DFT results

When SiH2I2 on the Ni/Si-terminated (111) surface of NiSi is calculated with rev-vdW-DF2 (remark: some starts fell apart, so it may be short-lived), the closest I(ads)–Si(surf) contact is 3.08 angstrom, the longest intra-adsorbate I-Si bond length is 2.50 angstrom and the intra-adsorbate Si–H bond length is 1.49 angstrom.